| formula | space group | system | observed | theory | remark | result |
|---|---|---|---|---|---|---|
| Ta2Al | P63/mmc | - | Ta2Al (P42/mnm): formation enthalpy -34.2 kJ/mol (298 K, Knudsen effusion mass spectrometry) | rev-vdW-DF2 | - | formation energy -0.10 eV/atom |
| tetragonal SSeZn2 | P-4m2 | (001) biaxial strain, ε = +2.4% | - | DFT-PBEsol | - | static dielectric constant 10.0 |
| trigonal CGe4Si3 | P3m1 | - | - | r²SCAN+SOC | - | density of states within about 0.2 eV of the Fermi level 0.065 states/eV per atom |
| MgNiO2 | I41/amd | +2% biaxial strain in the (001) plane, other dimensions held | - | DFT (LDA) | not the ground state | magnetic moment 0.25 μB/atom |
| tetragonal CaCo2SiSn | I4mm | - | - | MACE-MPA-0 (machine-learned potential) | - | shear modulus (Hill average) 48.14 GPa; Young's modulus (Hill average) 125.3 GPa; elastic constant C11 159.5 GPa; elastic constant C12 61.67 GPa; elastic constant C13 88.16 GPa; elastic constant C33 156.8 GPa |
| cubic O6PdSr2Zr | Fm-3m | - | - | DFT-r2SCAN | - | highest zone-centre vibration of the computed cell 824.6 cm⁻¹ |
| orthorhombic GeHfO4 | Cmmm | (001) biaxial strain, ε = +2% | - | vdW-DF-cx | - | energy relative to the unstrained cell 10.05 meV/atom; mean in-plane stress, positive in tension 7.414 GPa |
| orthorhombic Au2RhRu | F222 | - | - | DFT-PBEsol | - | density of states within about 0.4 eV of the Fermi level 1.341 states/eV per atom; highest zone-centre vibration of the computed cell 208.1 cm⁻¹; energy of mixing from RhAu and RuAu in the I41/amd structure 24.25 meV/atom |